DFT results

BaPd3Pt2 (P6/mmm) by r2SCAN → bulk modulus B 127 GPa
CuSeO4·5H2O (P-1) by HSE06 → max. abs. magnetic moment per Cu atom (within atomic spheres) 0.81 μB
AcPtAl4Si2 (#123) by r2SCAN → small-sphere absorption in water over the 400–700 nm range 11 μm²/μm³, small-sphere absorption in water over the 700–1350 nm range 4.7 μm²/μm³
AgSe (#15) by r2SCAN → heat of formation -0.09 eV per atom
Sr3Sc2Bi4 (#12) by r2SCAN+rVV10 → perceptual lightness L* 68, CIE a* -4, CIELAB yellow-blue coordinate b* 3, chroma in the CIE L*a*b* colour space 5
Ba3NiNb2O9 (#164) by r2SCAN+U → bulk modulus B 150 GPa
Mn(OH)Br (#12) by r2SCAN+U+rVV10 → calculated minimum direct band gap 3.57 eV
LiInP2Se6 (C2) by r2SCAN+rVV10 → conduction-band effective mass 7° off the bc-plane normal 0.21 m₀, effective electron mass in the b direction 0.23 m₀, electron effective mass in a direction tilted 7 degrees from the c axis 0.68 m₀
KLuTe2 (R-3m) by r2SCAN+rVV10 shifted to the HSE06 gap → long-wavelength refractive index 2.48, ε_inf 6.15, RI at 589 nm 2.72, zero-frequency electronic birefringence Δn(0) 0.158, birefringence Δn at 589 nm 0.261, direct absorption onset at α = 1 μm⁻¹ 3.19 eV
NiCr(PO4)2 (#1) by HSE06 → max. abs. magnetic moment per Cr atom (within atomic spheres) 2.51 μB, max. abs. magnetic moment per Ni atom (within atomic spheres) 1.74 μB, max. abs. magnetic moment per O atom (within atomic spheres) 0.30 μB
ZrMn12 (#5) by r2SCAN → elastic stiffness constant C44 66.9 GPa, elastic stiffness constant C55 80.3 GPa, elastic stiffness constant C66 64.8 GPa, elastic stiffness constant C15 2.7 GPa, elastic stiffness constant C25 -3.6 GPa, elastic stiffness constant C35 0.4 GPa
La2ZnGa2 (C2/m) by r2SCAN → average QTAIM charge of La 1.27 e, average QTAIM charge of Zn -0.49 e, average QTAIM charge of Ga -1.03 e
PuAu2Si2 (#139) by r2SCAN → PDOS(E_F) of plutonium 6d orbitals per eV per atom of Pu 0.36, PDOS(E_F) of plutonium 5f orbitals per eV per atom of Pu 2.25, PDOS(E_F) of gold 5d orbitals per eV per atom of Au 0.083, PDOS(E_F) of silicon 3p orbitals per eV per atom of Si 0.19
C15H17NO4 (#2) by r2SCAN+rVV10 → heat of formation -0.30 eV per atom
C6H5AgN2S (#19) by r2SCAN+rVV10 → effective hole mass for density of states calculations 2.6 m₀, effective density of states in the valence band at 300 K 1.1e+20 per cm³, energy spacing of the two uppermost valence bands 0.00 eV
PdCuAu (I4mm) by r2SCAN → reflectance at a wavelength of 450 nm 55 %, reflectance at a wavelength of 550 nm 61 %, reflectance at a wavelength of 633 nm 64 %, reflectance at a wavelength of 650 nm 65 %
Sc4NbRh5 (#123) by r2SCAN → width of the hyperbolic region 0.00 eV, average interband ε₂ between 800 and 2500 nm 43
Cs2ThCl4F2 (#12) by r2SCAN+rVV10 → electron density-of-states effective mass 11 m₀, effective density of states in the conduction band at 300 K 9.1e+20 per cm³, energy distance from the lowest conduction band to the next 0.01 eV, hole effective mass m_p* 4.6 m₀, effective hole mass for density of states calculations 6.0 m₀, effective density of states in the valence band at 300 K 3.7e+20 per cm³
Au4Sb (#74) by r2SCAN → calculated band-gap energy (incl. SOC) 0.00 eV
Ti5Ir6Al (#71) by r2SCAN → average QTAIM charge of Ti 1.54 e, average QTAIM charge of Ir -1.65 e, average QTAIM charge of Al 2.17 e
Cu2SiSe3 (#9) by r2SCAN → ratio of bulk modulus to shear modulus 2.27, speed of longitudinal sound waves 4.66 km/s, shear wave velocity 2.46 km/s, mean sound speed 2.75 km/s, characteristic Debye temperature Θ 298 K, theoretical minimum κ_L 0.71 W/(m K)
YSc2MgAu4 (#166) by r2SCAN → mean atomic volume 20.0 Å³/atom
SrOs4Sb12 (Im-3) by r2SCAN → mean atomic volume 24.3 Å³/atom
RuAsTe (#4) by r2SCAN → calculated E_g 0.98 eV
Ir4Pt (I4/m) by r2SCAN → bulk modulus B 356 GPa
NiP2TeO9 (#62) by HSE06 → calculated E_g 3.21 eV
Ca4Bi6O13 (#38) by r2SCAN → principal component of the electric field gradient at the calcium site 1.85 ×10²¹ V/m², EFG asymmetry parameter η at the Ca site 0.15, magnitude of C_Q(Ca) 1.82 MHz, highest-frequency Ca NQR line 0.390 MHz
CsRb3Ag2As2 (#6) by r2SCAN+rVV10 → electron density-of-states effective mass 0.41 m₀, effective density of states in the conduction band at 300 K 6.6e+18 per cm³, energy distance from the lowest conduction band to the next 0.25 eV, hole effective mass m_p* 3.3 m₀, effective hole mass for density of states calculations 3.4 m₀, effective density of states in the valence band at 300 K 1.6e+20 per cm³
Ti6MnGa2 (#189) by r2SCAN → principal component of the electric field gradient at the manganese site 7.21 ×10²¹ V/m², EFG asymmetry parameter η at the Mn site 0.07, magnitude of C_Q(Mn) 57.5 MHz, highest-frequency Mn NQR line 17.2 MHz, principal component of the electric field gradient at the gallium site 10.2 ×10²¹ V/m², EFG asymmetry parameter η at the Ga site 0.05
Ta2VRh (#123) by r2SCAN → ε_2^inter(0.5 eV) 65, ε_2^inter(0.75 eV) 62, ε_2^inter(1 eV) 54, ε_2^inter(1.25 eV) 45, ε_2^inter(1.5 eV) 33, ε_2^inter(2 eV) 29
GdCoC (#131) by r2SCAN → net magnetic moment μ 0.00 μ_B/atom
Rb3U2PuO9 (P-3m1) by r2SCAN → closest U–O contact distance 2.09 Å, closest Pu–O contact distance 2.24 Å, closest Rb–O contact distance 3.06 Å